formula & symmetry & case & functional & remark & result \\
\hline
monoclinic Cs$_2$K$_2$SnGeF$_{12}$ & C2, monoclinic & - & r²SCAN & - & ΔE$_f$ -2.96 eV/atom \\
orthorhombic ZrSe & Cmcm, orthorhombic & - & r²SCAN & - & ΔE$_f$ -1.46 eV/atom \\
CaGa4O7 & C2/c & As substituting for O (site 3 of 4), 1 in 14 & r²SCAN0 & - & calculated largest energy gap near the Fermi level 3.177 eV; calculated occupied-unoccupied gap 3.177 eV; net spin magnetisation per cell 1 μB; highest spin magnetic moment among all atomic sites 0.407 μB \\
NiTeO4 & P-1 & neutral O interstitial, 36-atom cell & r²SCANh & - & calculated largest energy gap near the Fermi level 2.130 eV; calculated occupied-unoccupied gap 2.130 eV; net spin magnetisation per cell 0.000 μB; highest spin magnetic moment among all atomic sites 1.725 μB \\
tetragonal Sr$_2$Pt$_3$AuSi$_4$ & P$\bar{4}$m2, tetragonal & Li on the Au site, 1/4 substitution & PBEsol & - & ΔE$_{sub}$ 0.09 eV \\
Pb3ZnSTe3 & Amm2 & (110) surface, 10.3 Å film & HSE06 & - & average nearest-neighbor distance 2.686 Å; separation of the film's two opposite outermost atomic planes 10.18 Å; minimum distance between any two atoms 2.558 Å \\
palmierite-type Ba$_3$Nb$_2$O$_8$ & - & Se on the Nb site, 1/4 substitution & PBEsol & doubtful & net spin magnetisation per cell 0.440 μB; highest spin magnetic moment among all atomic sites 0.092 μB \\
orthorhombic ordered Ge$_{2.5}$Si$_{1.5}$C (100) & Imm2, orthorhombic & d$_{slab}$ = 7.2 Å & LDA & - & electronic density of states near the Fermi level (within about 0.2 eV) 0.284 states/eV per atom \\
cubic MoAl (001) & Fd$\bar{3}$m, cubic & d$_{slab}$ = 9.3 Å & LDA & - & WF 4.20 eV \\
Hf4PtS10 & C2/m & - & N12-SX & - & calculated electronic band gap 2.09 eV \\
1T-PdTe$_2$ & - & Cr on the Pd site, 1/9 substitution & HSE06 & - & electronic density of states near the Fermi level (within about 0.4 eV) 0.350 states/eV per atom; spin polarisation in the vicinity of the Fermi level 4.75 %; net spin magnetisation per cell 3.278 μB; highest spin magnetic moment among all atomic sites 3.406 μB \\
orthorhombic In$_3$Sn$_5$ & Pmmm, orthorhombic & neutral In monovacancy (next to 2 In and 10 Sn), 32-site supercell & BEEF-vdW & - & electronic density of states near the Fermi level (within about 0.4 eV) 0.524 states/eV per atom \\
orthorhombic Co$_3$Cu$_2$Al$_8$ (110) & Cmmm, orthorhombic & d$_{slab}$ = 6.5 Å & LDA & - & WF 4.29 eV \\
tetragonal Si$_5$CGe$_4$ & I$\bar{4}$, tetragonal & - & GW (G0W0@HSE06) & - & calculated largest energy gap near the Fermi level 1.245 eV; calculated occupied-unoccupied gap 1.245 eV \\
orthorhombic Si$_8$C$_7$Ge & Pmm2, orthorhombic & N on the C site (site 2 of 5), 1/14 substitution & LDA & - & electronic density of states near the Fermi level (within about 0.4 eV) 0.107 states/eV per atom \\
trigonal CoC$_6$N$_6$H$_3$ & P$\bar{3}$1m, trigonal & neutral interstitial Li, 32-site supercell & LDA & - & net spin magnetisation per cell 1 μB; highest spin magnetic moment among all atomic sites 0.707 μB \\